First-principles data

According to GFN1-xTB (tight binding), tetragonal InGaN$_{2}$ (indium gallium nitride) (P$\bar{4}$m2, #115) (+2% uniaxial strain along [110]) has an atomic volume of 14.9 Å³ per atom.
According to PET-MAD-S 1.6 (machine-learned potential), tetragonal tungsten trioxide (P4/nmm, #129) has an elastic stiffness constant C$_{44}$ of 53.32 GPa.
According to SevenNet-0 (machine-learned potential), tetragonal TiMoCu$_{2}$ intermetallic (P4mm, #99) (remark: doubtful: it relaxed to a cell whose proportions differ from the given one's by over 8%) has an atomic volume of 13.9 Å³ per atom.
At the PBEsol level, monoclinic SnSiO$_{4}$ (Pc, #7) (+3% uniaxial strain along [010], other dimensions held) shows a direction-averaged hole mass m$_{h}$ (harmonic mean) of 4.996 m0, an E$_{strain}$ of 0.758 meV atom⁻¹ and a tension-positive uniaxial stress of 0.826 GPa.
According to r²SCAN, tetragonal SrCaTi$_{2}$O$_{6}$ (strontium calcium titanium oxide) (I$\bar{4}$2m, #121) (remark: doubtful) has a direction-averaged hole mass m$_{h}$ (harmonic mean) of 1.416 m0.
At the PBE level, a two-dimensional structure of SbScSeTe$_{2}$ shows a computed bandgap of 0.82 eV.
At the optB88-vdW level, orthorhombic Mo$_{3}$WS$_{8}$ (molybdenum tungsten sulfide) (Imm2, #44) (remark: doubtful: it includes the strain energy of another functional's geometry) shows a formation enthalpy of -1.03 eV per atom.
At the PET-OMAD-S (machine-learned potential) level, trigonal Sc$_{3}$In$_{2}$AlN$_{6}$ (scandium indium aluminum nitride) (P3m1, #156) shows a Hill-averaged shear modulus G$_{H}$ of 126.7 GPa, an aggregate Young's modulus Y (VRH) of 311.3 GPa, an elastic stiffness constant C$_{11}$ of 375.6 GPa, an elastic stiffness constant C$_{12}$ of 113.8 GPa, an elastic stiffness constant C$_{13}$ of 86.49 GPa and an elastic stiffness constant C$_{33}$ of 394.7 GPa.
According to LDA, monoclinic Ga$_{5}$AlN$_{6}$ (gallium aluminum nitride) (Cm, #8) (remark: doubtful: it includes the strain energy of another functional's geometry) has a formation enthalpy of -0.87 eV per atom.
According to r²SCAN, a two-dimensional structure of WMoS$_{3}$Se (+1.6% uniaxial strain in its plane, at right angles to a shortest lattice vector) (remark: doubtful) has a VBM depth below vacuum of 6.01 eV.
According to GW (G0W0 from LDA), trigonal Al$_{3}$P$_{2}$As (P3m1, #156) (-2.4% biaxial strain in the (0001) plane) has a computed bandgap of 1.55 eV.
At the PBE level, tetragonal ScBiO$_{2}$Te (I4mm, #107) (-3% biaxial strain in the (110) plane) (remark: without LO-TO splitting) shows a highest optical phonon frequency at Γ of 501 cm⁻¹.